{"formula": "GeSi3C", "sg": "R3m", "case": "+3.6% biaxial strain in the (0001) plane", "xc": "rev-vdW-DF2", "DOS within ~0.2 eV of E_F [states/eV per atom]": 0.055, "energy difference ΔE with respect to the unstrained lattice [meV/atom]": 26.66, "mean in-plane stress (negative in compression) [GPa]": 6.643}
{"formula": "MgCu2-type LaAl₂", "xc": "revPBE", "DOS within ~0.2 eV of E_F [states/eV per atom]": 0.621}
{"formula": "1T-CrS₂", "case": "-2.4% axial strain in the [1-100] direction", "xc": "DFT-LDA", "DOS within ~0.2 eV of E_F [states/eV per atom]": 0.711, "Fermi-surface average of v_F [10⁵ m/s]": 2.547, "spin polarization near the Fermi level [%]": 79.98, "highest spin moment of any atom [μB]": 2.124}
{"formula": "GePdNi₂Si₄", "sg": "Pm", "xc": "r²SCAN+rVV10", "DOS within ~0.2 eV of E_F [states/eV per atom]": 0.342}
{"formula": "TiWAl6", "sg": "C2/m", "case": "-1.5% uniaxial strain along [010]", "xc": "WC", "DOS within ~0.2 eV of E_F [states/eV per atom]": 0.216}
{"formula": "PdPt₃SiGe₃", "sg": "Pm", "xc": "DFT (PBE)", "DOS within ~0.2 eV of E_F [states/eV per atom]": 0.293}
{"formula": "FeCoNi", "sg": "P3m1", "xc": "DFT (PBEsol)", "DOS within ~0.2 eV of E_F [states/eV per atom]": 1.203, "Fermi-surface average of v_F [10⁵ m/s]": 2.477, "spin polarization near the Fermi level [%]": -72.58, "highest spin moment of any atom [μB]": 2.536}
{"formula": "IrCoNiAl", "sg": "F-43m", "xc": "r2SCAN meta-GGA", "DOS within ~0.2 eV of E_F [states/eV per atom]": 0.440, "Fermi-surface average of v_F [10⁵ m/s]": 3.873, "spin polarization near the Fermi level [%]": -30.63, "highest spin moment of any atom [μB]": 1.710}
{"formula": "VWN₂", "sg": "P4/mmm", "xc": "WC", "DOS within ~0.2 eV of E_F [states/eV per atom]": 0.719, "Fermi-surface average of v_F [10⁵ m/s]": 4.185, "spin polarization near the Fermi level [%]": 22.20, "highest spin moment of any atom [μB]": 0.959}
{"formula": "TaMoS₂Te₂", "sg": "P3m1", "case": "+2.4% biaxial strain parallel to (0001)", "xc": "r2SCAN meta-GGA", "DOS within ~0.2 eV of E_F [states/eV per atom]": 0.515}
{"formula": "ZrMoN₂", "sg": "P-3m1", "case": "-2% axial strain in the [0001] direction", "xc": "DFT (PBEsol)", "DOS within ~0.2 eV of E_F [states/eV per atom]": 0.350, "energy difference ΔE with respect to the unstrained lattice [meV/atom]": 8.716, "tension-positive uniaxial stress [GPa]": -12.27}
{"formula": "HfZr₄N₅", "sg": "R-3m", "case": "-2% biaxial strain parallel to (0001)", "xc": "DFT (PBE)", "DOS within ~0.2 eV of E_F [states/eV per atom]": 0.341, "energy difference ΔE with respect to the unstrained lattice [meV/atom]": 14.09, "mean in-plane stress (negative in compression) [GPa]": -9.377}